Computed values

Crystal; Space group; System; Theory; Result; lab value
Cu3N; Pm-3m; -1.5% uniaxial strain along [111]; HSE; "theoretical minimum direct band gap 1.665 eV; strain energy 0.620 meV atom⁻¹; longitudinal stress in uniaxial tension (+) or compression (−) -0.933 GPa"; Cu3N (Pm-3m): smallest direct gap = 1.77 eV (direct Tauc gap, N-rich film sputtered in N2+Ar at 3.5 Pa, surface oxidised, transmission)
Cd2ZnS3; Cmc21, orthorhombic; -; HSE; theoretical minimum direct band gap 2.470 eV; -
ordered AlP0.5Sb0.5; R3m, rhombohedral; pressurized to 1 GPa; TASK; theoretical minimum direct band gap 1.712 eV; -
Sr3Sc2O6; I4/mmm; +1.2% biaxial strain in the (001) plane; HSE; theoretical minimum direct band gap 4.089 eV; -
Cs2MgH4; I4/mmm, tetragonal; -; GGA-PBEsol; theoretical minimum direct band gap 3.117 eV; -
BaSrCdAs2; Cmc21, orthorhombic; lattice parameters set to BaSrMgAs2 values; r²SCAN; theoretical minimum direct band gap 0.972 eV; -
RbLiSe; P4/nmm, tetragonal; -; GGA-PBEsol; theoretical minimum direct band gap 2.439 eV; -
Ba4As2HBr; R-3m, rhombohedral; (0001) in-plane biaxial strain of +3%; r2SCAN+D4; theoretical minimum direct band gap 1.615 eV; -